Simulation summary

Zr3Rh2PdZnIn2 (Amm2) by DFT (r2SCAN) -> imaginary dielectric function ε_2 (interband only) at 0.5 eV 74, imaginary dielectric function ε_2 (interband only) at 0.75 eV 33, imaginary dielectric function ε_2 (interband only) at 1 eV 30, imaginary dielectric function ε_2 (interband only) at 1.25 eV 21, imaginary dielectric function ε_2 (interband only) at 1.5 eV 21, imaginary dielectric function ε_2 (interband only) at 2 eV 24
Cr2SiB2 (Cmmm) by DFT (r2SCAN) -> imaginary dielectric function ε_2 (interband only) at 3 eV 12, imaginary dielectric function ε_2 (interband only) at 5 eV 9.9